- HfSSe(Se-Hf-S)/HfSe2, halfway between AbC AbC and AbC BcA, HfSSe on top and its atoms listed from the bottom, stacking notation starts at the bottom, capitals mark anions, common in-plane lattice imposed on the layers: r2SCAN+rVV10 (remark: not checked against measurements) total energy relative to the AbC AbC-stacked bilayer 25.37 meV per unit cell, vdW gap d_vdW (atomic plane to atomic plane) 3.292 Å, change in electrostatic potential from the bottom vacuum to the top vacuum 68.8 mV